Simulation summary

compound & system & functional & lattice thermal conductivity along the a axis [W/(m K)] & b-direction phonon thermal conductivity k$_{ph}$ [W/(m K)] & lattice thermal conductivity along [001] [W/(m K)] \\
\hline
wurtz-stannite copper cadmium tin sulfide & at 300 kelvin & r²SCAN & 6.1 & 4.8 & 5.8 \\